First-principles data

| crystal | system | theory | remark | average ion-clamped dielectric constant ε_∞ |
|---|---|---|---|---|
| t-phase ZrO2 (P42/nmc) with 12.5% Gd (cation-site basis) and 3.12% compensating O vacancies (O-site basis) | in-plane cell vectors of the polar phase's (001) plane scaled by -2% biaxial strain, own orientation of lowest energy, one special quasi-random Zr28Gd4O62 cell | r2SCAN+rVV10 | not checked against measurements | 4.98 |
| monoclinic (P21/c) ZrO2:Ge, 6.25% cation substitution, dopants in successive adjacent cation planes perpendicular to the polar phase's c direction | fully relaxed Zr30Ge2O64 supercell | r2SCAN+rVV10 | not checked against measurements | 4.83 |
| t-phase HfO2 (P42/nmc) with 6.25% Gd (cation-site basis) and 1.56% compensating O vacancies (O-site basis) | in-plane cell vectors of the polar phase's (001) plane scaled by 0% biaxial strain, own orientation of lowest energy, one special quasi-random Hf30Gd2O63 cell | DFT-PBEsol | not checked against measurements; the tetragonal cell is distorted, and is tetragonal only on average | 5.06 |
| polar o-phase of HfO2 (space group Pca2_1) doped with W at 12.5% of cation sites and charge-balanced by vacancies on 6.25% of cation sites | zero pressure, one Hf26W4O64 SQS | DFT (LDA) | not checked against measurements | 5.32 |
| ZrO2:Sb (18.8 cat%) in the monoclinic P21/c phase with compensating V_O on 4.69% of sites | zero pressure, one Zr26Sb6O61 SQS | DFT (LDA) | not checked against measurements | 5.66 |
| tetragonal (P42/nmc) ZrO2 with Al on 3.12% of the cation sites, Y on 3.12% of the cation sites and compensating vacancies on 1.56% of the O sites | stress-free, one quasi-random Zr30AlYO63 cell | DFT (LDA) | not checked against measurements | 5.47 |
| t-phase ZrO2 (P42/nmc) with 6.25% La (cation-site basis) and 1.56% compensating O vacancies (O-site basis) | in-plane cell vectors of the polar phase's (001) plane scaled by -3% biaxial strain, own orientation of lowest energy, one special quasi-random Zr30La2O63 cell | DFT-PBEsol | not checked against measurements | 5.51 |
| Hf0.5Zr0.5O2:Gd (12.5 cat%) in the monoclinic P21/c phase with compensating V_O on 3.12% of sites | zero pressure, one Hf14Zr14Gd4O62 SQS | DFT-HSE06 | not checked against measurements | 4.28 |
| Gd/Ta co-doped tetragonal Hf0.5Zr0.5O2 (P42/nmc) with 6.25% Gd and 6.25% Ta on the cation sites | zero pressure, one Hf14Zr14Gd2Ta2O64 SQS | DFT-PBEsol | not checked against measurements | 5.38 |
| polar Pca2₁ phase of HfO2 with 3.12 cat.% Lu and 3.12 cat.% Ta | zero pressure, one Hf30LuTaO64 SQS | DFT (LDA) | not checked against measurements | 5.18 |
| Ca/W co-doped tetragonal Hf0.5Zr0.5O2 (P42/nmc) with 6.25% Ca and 6.25% W on the cation sites | zero pressure, one Hf14Zr14Ca2W2O64 SQS | DFT-PBEsol | not checked against measurements; the tetragonal cell is distorted, and is tetragonal only on average | 5.36 |
| t-phase Hf0.75Zr0.25O2 (P42/nmc) with 6.25% Sc (cation-site basis) and 1.56% compensating O vacancies (O-site basis) | zero pressure, one Hf23Zr7Sc2O63 SQS | r2SCAN+rVV10 | not checked against measurements | 4.82 |
| polar orthorhombic (Pca21) ZrO2 with Sm on 18.8% of the cation sites and compensating vacancies on 4.69% of the O sites | zero pressure, one Zr26Sm6O61 SQS | DFT-HSE06 | not checked against measurements; the polar phase is strongly distorted | 4.50 |
| Hf0.5Zr0.5O2:Cd (3.12 cat%) in the monoclinic P21/c phase with compensating V_O on 1.56% of sites | zero pressure, one Zr16Hf15CdO63 SQS | r2SCAN+rVV10 | not checked against measurements | 4.71 |
| t-phase HfO2 (P42/nmc) with 18.8% Lu (cation-site basis) and 4.69% compensating O vacancies (O-site basis) | zero pressure, one Hf26Lu6O61 SQS | r2SCAN+rVV10 | not checked against measurements; the tetragonal cell is distorted, and is tetragonal only on average; nearer to cubic than to tetragonal | 4.60 |
| t-phase Hf0.5Zr0.5O2 (P42/nmc) with 6.25% Y (cation-site basis) and 1.56% compensating O vacancies (O-site basis) | zero pressure, one Hf15Zr15Y2O63 SQS | DFT-PBEsol | not checked against measurements | 5.32 |
| m-phase Hf0.5Zr0.5O2 (P21/c) with a tin content of 6.25% of all cations | zero pressure, one Hf15Zr15Sn2O64 SQS | r2SCAN+rVV10 | not checked against measurements | 4.72 |
| N-doped monoclinic Hf0.5Zr0.5O2 (P21/c) with N on 3.12% of anion sites and charge-compensating vacancies on 1.56% of O sites | zero pressure, one Hf16Zr16O61N2 SQS | DFT-HSE06 | not checked against measurements | 4.45 |
| tetragonal (P42/nmc) ZrO2 with La on 12.5% of the cation sites and compensating vacancies on 3.12% of the O sites, with the dopants filling adjacent cation planes in turn, normal to the polar phase's c axis | stress-free, Zr28La4O62 cell | DFT-r2SCAN | not checked against measurements; the tetragonal cell is distorted, and is tetragonal only on average | 4.95 |
| (Y,Ge):Hf0.5Zr0.5O2, tetragonal P42/nmc, 12.5% Y plus 6.25% Ge cation-site substitution with compensating vacancies on 3.12% of O sites | zero pressure, one Hf13Zr13Y4Ge2O62 SQS | DFT-HSE06 | not checked against measurements; the tetragonal cell is distorted, and is tetragonal only on average | 4.40 |
| tetragonal (P42/nmc) ZrO2 with La on 6.25% of the cation sites, Al on 6.25% of the cation sites and compensating vacancies on 3.12% of the O sites | stress-free, one quasi-random Zr28La2Al2O62 cell | DFT (LDA) | not checked against measurements; the tetragonal cell is distorted, and is tetragonal only on average | 5.36 |
| La–Al co-doped polar o-phase ZrO2 (Pca2_1) with La on 3.12% and Al on 3.12% of cation sites, compensated by vacancies on 1.56% of O sites | zero pressure, one Zr30LaAlO63 SQS | r2SCAN+rVV10 | not checked against measurements | 5.01 |
| La/Nb co-doped tetragonal Hf0.5Zr0.5O2 (P42/nmc) with 12.5% La and 12.5% Nb on the cation sites | zero pressure, one Hf12Zr12La4Nb4O64 SQS | DFT (LDA) | not checked against measurements; the tetragonal cell is distorted, and is tetragonal only on average | 5.50 |
| tetragonal HfO2 (P42/nmc) | epitaxial constraint: polar phase (001), biaxial strain -3%, orientation chosen by lowest energy for this phase | DFT-PBEsol | not checked against measurements | 5.18 |